First-principles data

| Crystal | Space group | System | Functional | Calculated E<sub>gap</sub> [eV] | experiment |
|---|---|---|---|---|---|
| Rb2InBiI6 | Fm-3m | - | HSE06 | 0.85 | - |
| Sr<sub>4</sub>PSbICl | P-1 | P2/m order | CAM-B3LYP | 4.74 | - |
| CsPdAu<sub>3</sub>C<sub>6</sub>N<sub>6</sub> | P312 | - | PBEsol | 0.00 | - |
| Ga<sub>2</sub>AlB<sub>2</sub>As<sub>5</sub> | R3m | R3m order with 20% unlike pairs | HSE06 | 1.05 | - |
| Ru2FeAl | Fm-3m | spins tetrahedral | HSE06 | 0.00 | - |
| Cd<sub>4</sub>SnSTe<sub>2</sub>Se<sub>2</sub> | C2/m | - | HSE06 | 0.00 | - |
| Ba<sub>2</sub>CaS<sub>3</sub> | P-3m1 | on the lattice of Ba2SrS3 | r2SCAN50 | 5.57 | - |
| La2MnPt3As4 | P-4m2 | no spin | HSE06 | 0.00 | - |
| GeSiC3 | R3m | - | r2SCAN+rVV10 | 0.00 | - |
| KLiMg3O4 | Cm | - | HSE06 | 5.04 | - |
| SnPt<sub>2</sub>S<sub>4</sub>Se<sub>2</sub> | P3m1 | +1.5% biaxial strain in the (0001) plane, other dimensions held | r2SCANh | 1.27 | - |
| SbAs<sub>3</sub>S<sub>4</sub>Te<sub>2</sub> | Cm | - | HSE06 | 1.09 | - |
| C<sub>26</sub>H<sub>18</sub>N<sub>4</sub>Ni | Cmc2<sub>1</sub> | at 2 GPa | r2SCAN+rVV10 | 1.37 | - |
| Hf<sub>2</sub>Ti<sub>2</sub>N | Cmmm | - | optB86b-vdW | 0.00 | - |
| YCo<sub>2</sub>Si<sub>2</sub> | I4/mmm | - | HSE12s | 0.00 | - |
| Sn2PtS6 | C2/m | at 6 GPa | HSE06+D3(BJ) | 1.44 | - |
| K<sub>2</sub>LiSb | Cmcm | - | B3LYP | 1.92 | - |
| Zn<sub>2</sub>GaGe | Pmma | - | HISS | 0.00 | - |
| C<sub>18</sub>H<sub>10</sub>Cl<sub>2</sub>P<sub>2</sub> | P2<sub>1</sub>/c | - | HSE06+D3 | 3.46 | - |
| ordered Ge<sub>0.5625</sub>Si<sub>0.4375</sub> | P3m1 | - | PBEsol | 0.23 | - |
| Ru<sub>2</sub>CoNiAl<sub>4</sub> | P4/mmm | P4/mmm order with 100% unlike pairs | SCAN | 0.00 | - |
| Mg<sub>2</sub>ZnCdO<sub>4</sub> | C2/m | - | HSE06 | 3.50 | - |
| Zn2Al2N2SO | Pm | - | PBEsol | 0.86 | - |
| ordered In<sub>0.8</sub>Ga<sub>0.2</sub>P | I-4 | - | LDA | 0.71 | In0.8Ga0.2P (alloy, F-43m): band gap 1.54 eV (single crystal, 300 K, direct, absorption) |